Computed values

formula  system  method  result
the reactant complex of the gas-phase protolysis MoO2Br2 + CH3SH → MoO2(CH3S)Br + HBr  singlet  ωB97X-D3(BJ)  Mo-Br bond length (bond that breaks during the reaction) 2.48 Å; Mo-Br MBO (bond broken on reaction) 0.90; H-S bond length (bond that breaks during the reaction) 1.34 Å; H-S MBO (bond broken on reaction) 0.94; separation of the molybdenum and sulfur atoms between which the reaction forms a bond 2.61 Å; Mayer bond order (MBO) of the Mo–S bond created during the reaction 0.55
metathesis reaction MoH(O)₂Br + SiH₄ → MoH₂(O)₂ + SiH₃Br in the gas phase  -  ωB97X-D3(BJ)  internuclear separation of the reacting Mo–Br bond in the first reactant 2.39 Å; MBO(Mo–Br) for the reacting bond in the first reactant 1.03; Hirshfeld partial charge on the Mo atom of the first reactant 0.83 e; reacting Si-H bond distance in reactant 2 1.48 Å; BO_Mayer(Si–H) of the reacting bond in reactant 2 0.96; Hirshfeld charge on Si in the second reactant 0.29 e
encounter complex in the gas-phase silyl-transfer reaction between MoBr₄ and SiH₂Cl₂ yielding Mo(SiHCl₂)Br₃ and HBr  spin multiplicity 3  ωB97X-D3(BJ)  Mo-Br bond length (bond that breaks during the reaction) 2.39 Å; Mo-Br MBO (bond broken on reaction) 1.07; H-Si bond length (bond that breaks during the reaction) 1.47 Å; H-Si MBO (bond broken on reaction) 0.94; separation of the molybdenum and silicon atoms between which the reaction forms a bond 3.78 Å; Mayer bond order (MBO) of the Mo–Si bond created during the reaction 0.00